Computed values

Formula & Symmetry & Case & Method & Remark & Result \\
\hline
monoclinic ordered Hf$_{0.5}$Zr$_{0.5}$O$_{2}$ & Pc, No. 7 & hafnium-site copper (CuHf), total magnetic moment 4 μB for q = +1 and 3 μB for q = 0 & DD-r²SCAN & one charge is never the lowest (negative U); the same atoms are lower as another defect; the spin is unsure; the host also self-traps holes; such values missed their lab check & E$_{abs}$ for hole photoemission to the valence band from q = +1 (vertical) 1.93 eV \\
β-silicon nitride & - & silicon-site yttrium (YSi), spin-polarized, total moment 1 μB at charge state -2 and 0 μB at charge state -3, not the lowest-energy structure but a metastable one at charge state -2 & DD-r²SCAN & one charge is never the lowest (negative U); such values missed their lab check & vertical excitation energy from the defect level to the CBM, initial charge state -3 3.31 eV; vertical emission energy for radiative hole capture at charge state -3 3.64 eV \\
monoclinic zirconia & - & zirconium-site rhenium (ReZr), total magnetic moment 1 μB for q = -4 and 0 μB for q = -5 & DFT (r2SCAN) & one charge is never the lowest (negative U); such energies were too low in their lab check & vertical excitation energy from the defect level to the CBM, initial charge state -5 0.77 eV \\
monoclinic IGZO & P2/m, No. 10 & gallium-site osmium (OsGa), cation-ordered cell, M = 2 μB at charge +1, M = 3 μB at charge 0 & DFT (r2SCAN) & a lower electronic state was found; one charge would lose its carrier to a band; such energies were too low in their lab check & vertical excitation energy from the defect level to the CBM, initial charge state 0 0.90 eV; vertical emission energy for radiative hole capture at charge state 0 0.89 eV \\
beta-Ga2O3 & C2/m & Pt on Ga's site, on the Ga site with 6 O neighbours at a mean 2.00 Å, net spin 0 μB at charge +1 and 1 μB at charge 0 & DD-r²SCAN & such values missed their lab check & vertical excitation energy from the defect level to the CBM, initial charge state 0 3.15 eV \\
alpha-quartz silica & - & native oxygen interstitial ($\mathrm{O_{i}}$), total magnetic moment 0 μB for q = 0 and 1 μB for q = -1 & hybrid DFT (HSE06) & a lower electronic state was found; such energies were too low in their lab check & vertical excitation energy from the defect level to the CBM, initial charge state -1 7.24 eV; vertical emission energy for radiative hole capture at charge state -1 0.59 eV \\
alpha-alumina & - & aluminum-site hafnium (HfAl), total magnetic moment 1 μB for q = 0 and 0 μB for q = -1 & HISS & a lower electronic state was found; such values missed their lab check & vertical excitation energy from the defect level to the CBM, initial charge state -1 3.79 eV; vertical emission energy for radiative hole capture at charge state -1 5.66 eV \\
baddeleyite-type hafnium oxide & - & hafnium-site lanthanum neighboring a hydrogen interstitial ($\mathrm{La_{Hf}}$–$\mathrm{H_{i}}$), spin-polarized, total moment 1 μB at charge state +1 and 0 μB at charge state 0, not the lowest-energy structure but a metastable one at charge state 0 & hybrid DFT (HSE06) & the host also self-traps holes; such energies were too low in their lab check & E$_{abs}$ for hole photoemission to the valence band from q = +1 (vertical) 2.12 eV \\
diamond cubic silicon & - & aluminum substitutional neighboring a gold substitutional (AlSi–AuSi), total magnetic moment 1 μB for q = -1 and 0 μB for q = -2 & hybrid DFT (HSE06) & such energies were too low in their lab check & vertical excitation energy from the defect level to the CBM, initial charge state -2 0.27 eV; vertical emission energy for radiative hole capture at charge state -2 0.87 eV; E$_{abs}$ for hole photoemission to the valence band from q = -1 (vertical) 1.14 eV \\
bixbyite indium oxide & - & indium-site beryllium (BeIn), In site type: 6 × O at mean 2.19 Å, spin polarization 1 μB at q = 0 and 0 μB at q = -1 & DFT (r2SCAN) & the same atoms are lower as another defect; the host also self-traps holes; such energies were too low in their lab check & E$_{abs}$ for hole photoemission to the valence band from q = 0 (vertical) 1.44 eV \\
wurtzite gallium nitride & P6$_{3}$mc, No. 186 & gallium-site osmium (OsGa), total magnetic moment 0 μB for q = +1 and 1 μB for q = 0 & DFT (r2SCAN) & one charge would lose its carrier to a band; such energies were too low in their lab check & vertical excitation energy from the defect level to the CBM, initial charge state 0 0.64 eV; vertical emission energy for radiative hole capture at charge state 0 1.72 eV \\